Crystal, Space group, Functional, Direct absorption edge (α = 1 μm⁻¹) [eV], Computed excess of the optical onset over the energy gap [eV], Direct absorption edge (α = 10 μm⁻¹) [eV], "Linear absorption coefficient (direct transitions, 589 nm) [per μm]", Theoretical maximum power conversion efficiency of a 0.5 μm thick solar cell from direct absorption [%]
F5 La3 O2, Pnma, r2SCAN shifted to the HSE06 gap, 7.05, 0.03, 7.27, 0.00, 0.0